DFT results

crystal  case  functional  highest Hirshfeld spin density on a single methoxy group  Hirshfeld spin population on the dimethyl ether ligand
gaseous Ti(OMe)4(OMe2)⁺  doublet, cation of: (dimethyl ether)tetramethoxotitanium  ωB97X-D3(BJ)  0.95  0.00